First-principles data

When the (110) surface of MgTaN2 (P4/mmm) (8.7 Å film) is calculated with r2SCAN meta-GGA, the mean distance to the nearest neighbour is 2.112 Å, the distance between the film's outermost nuclei is 6.679 Å and the shortest distance between two atoms is 2.062 Å. We ran DFT (PBEsol) on a (100) slab of rutile VO2 (P42/mnm, no. 136) (d_slab = 9.1 Å) and found that its mean distance to the nearest neighbour is 1.830 Å, its distance between the film's outermost nuclei is 8.769 Å and its shortest distance between two atoms is 1.748 Å. When a (110) slab of zincblende GaN (F-43m, no. 216) (d_slab = 6.4 Å) is calculated with DFT (PBE), the mean distance to the nearest neighbour is 1.905 Å, the distance between the film's outermost nuclei is 4.889 Å and the shortest distance between two atoms is 1.864 Å. When the (100) surface of InBi (P4/nmm) (12.2 Å film) is calculated with DFT (PBEsol), the mean distance to the nearest neighbour is 3.094 Å, the distance between the film's outermost nuclei is 9.633 Å and the shortest distance between two atoms is 3.050 Å. We ran DFT (PBEsol) on a (001) slab of monoclinic W2Mo5 (C2/m, no. 12) (d_slab = 15.5 Å) and found that its mean distance to the nearest neighbour is 2.637 Å, its distance between the film's outermost nuclei is 14.38 Å and its shortest distance between two atoms is 2.550 Å. We ran DFT (PBEsol) on a (100) slab of tetragonal CsPbBr3 (I4/mcm, no. 140) (d_slab = 8.1 Å) and found that its mean distance to the nearest neighbour is 2.996 Å, its distance between the film's outermost nuclei is 6.885 Å and its shortest distance between two atoms is 2.767 Å. When a (110) slab of beta-SrSi2 (I41/amd, no. 141) (d_slab = 14.0 Å) is calculated with r2SCAN meta-GGA, the mean distance to the nearest neighbour is 2.605 Å, the distance between the film's outermost nuclei is 12.69 Å and the shortest distance between two atoms is 2.297 Å. When the (11-20) surface of NaBiSeTe (R3m) (8.7 Å film) is calculated with DFT (PBE), the mean distance to the nearest neighbour is 2.825 Å, the distance between the film's outermost nuclei is 7.035 Å and the shortest distance between two atoms is 2.704 Å. When a (100) slab of orthorhombic Hf2Al3 (Fdd2, no. 43) (d_slab = 9.5 Å) is calculated with r2SCAN meta-GGA, the mean distance to the nearest neighbour is 2.709 Å, the distance between the film's outermost nuclei is 8.464 Å and the shortest distance between two atoms is 2.620 Å. When a (110) slab of tetragonal NbP (I41md, no. 109) (d_slab = 4.7 Å) is calculated with DFT (PBE), the mean distance to the nearest neighbour is 2.498 Å, the distance between the film's outermost nuclei is 3.803 Å and the shortest distance between two atoms is 2.462 Å. We ran DFT (PBE) on a (001) slab of pyrite-type ZnS2 (d_slab = 12.0 Å) and found that its mean distance to the nearest neighbour is 2.209 Å, its distance between the film's outermost nuclei is 10.47 Å and its shortest distance between two atoms is 2.082 Å. We ran DFT (PBEsol) on the (010) surface of Fe3Ni (Cmmm) (5.8 Å film) and found that its mean distance to the nearest neighbour is 2.413 Å, its distance between the film's outermost nuclei is 3.957 Å and its shortest distance between two atoms is 2.364 Å.